Simulation summary

Q: What does DFT-LDA give for a CuInP2S6-type monolayer of CuBiP2Se6 in its polar form (the polar form is taken with its dipole pointing up, in an applied vertical field D/ε0, positive upward, atoms held fixed, steps are vacuum above minus below, without the applied field's own drop) (remark: not checked against measurements)?
A: The electrostatic potential jump at a displacement field of -2 V/nm is -803.2 mV, the electrostatic potential jump at a displacement field of -1 V/nm is -239.1 mV, the electrostatic potential jump at a displacement field of -0.4 V/nm is 99.2 mV, the electrostatic potential jump at a displacement field of 0 V/nm is 324.8 mV, the electrostatic potential jump at a displacement field of 0.4 V/nm is 550.3 mV and the electrostatic potential jump at a displacement field of 1 V/nm is 888.6 mV.